At the r2SCAN+rVV10 level, the ligand transfer F* + HBr → Br* + HF, which hands Br to a top Hf atom (originally bonded to 6 F) on HfF4(100) facet (1.52 nm² cell) shows a r(Br-Hf) at the TS, bond formed of 2.79 Å, a r(H-F) at the TS, bond formed of 1.33 Å, an interatomic H-Br distance in the activated complex (bond cleaved by the reaction) of 1.58 Å, an interatomic F-Hf distance in the activated complex (bond cleaved by the reaction) of 2.04 Å and a lower bound on the barrier's imaginary frequency along the reaction coordinate at the transition state of 364 cm⁻¹.